Within r²SCAN+rVV10, the 180° domain wall on (010) in polar orthorhombic (Pca21) ZrO2 (with the tetragonal pattern reversed and the polar layers in register, which is locally Pbca, strained across the polar axis by 0% along a and -3% along b) (remark: not checked against measurements) is found to have a wall energy of -62.5 mJ/m², a barrier for the whole wall to move one step (with oxygen staying in its cation tetrahedron) of 532.9 mJ/m², a field that removes the barrier for the whole wall to move at 0 K (with oxygen staying in its cation tetrahedron) of 27 MV/cm and a change in polarization across the wall (with oxygen staying in its cation tetrahedron) of 120.8 μC/cm².

a 180° wall with an (010) wall plane in the polar o-phase (Pca2_1) of Hf0.929Si0.071O2 (with the tetragonal pattern reversed and the polar layers in register, which is locally Pbca, one random arrangement of 168 sites) was studied in LDA on r²SCAN+rVV10 geometries (remark: not checked against measurements), where its wall energy equals -8 mJ/m².